Calculated properties

1. Lu3Pt3In2Sn in Amm2: PET-OMAD-S (machine-learned potential) (remark: doubtful: the cell and its end members may not have kept one structure) excess enthalpy over a mechanical mixture of P-62m LuPtSn and P-62m LuPtIn -5.242 meV atom⁻¹